According to r²SCAN+D4, P4S16 in P-1 has an electron effective mass in the lightest direction of 1.79 m₀, a maximum directional electron effective mass of 12.43 m₀, a conduction-band density of states effective mass of 7.69 m₀, an energy separation to the next conduction band at the CBM of 0.20 eV, a smallest vertical gap to the next band up among states near the conduction band edge of 0.00 eV and a hole effective mass in the lightest direction of 1.37 m₀.